{"formula": "non-crystalline In–Ga–Zn oxide with [In]:[Ga]:[Zn] = 5:1:3", "case": "O atom (bonded to 2 In and 2 Zn; 3.22 Å from the defect) at an O vacancy holding one H (charge -1; as H on metal; the missing O was bonded to 1 Ga and 2 Zn; nearest metals In at 1.6 Å, In at 1.8 Å, Zn at 1.9 Å, Zn at 3.5 Å and In at 3.6 Å)", "xc": "LAK on r²SCAN geometries", "remark": "such values missed their lab check; a learned potential made the glass; it may ionize in a larger cell; metals trap two of the electrons, and in HSE06 such forms are almost never as stable as charge +1", "NQCC C_Q for ¹⁷O [MHz]": 2.83}
{"formula": "bare TiN(100)", "case": "full inhibitor layer of 1-octanethiol (bound by OctSH → C8H17S* + ½ H2), 1.78 nm² cell, 5.6 molecules per nm²", "xc": "rev-vdW-DF2//r²SCAN+rVV10", "remark": "r2SCAN+rVV10 missed its lab check on layers' densities and losses; the layer may not be full", "average reaction energy per molecule [eV]": -1.62, "reaction energy for refilling the vacancy left by the most weakly bound molecule [eV]": -1.54}